Calculated properties

* V_O + H near the interface of m-HfO$_2$(001) on amorphous SiO$_2$, distance to interface 2 = 0.8 Å, in m-HfO$_2$: TASK (remark: one site in one model; a metastable level in HSE06; the passivant doesn't stay bonded at the defect; includes a wider rearrangement of the stack; its depth differs with its charge; the same calculation in HSE06 missed its lab check) trap level E$_t$(+3/+2) above E$_V$ of monoclinic HfO$_2$ 3.28 eV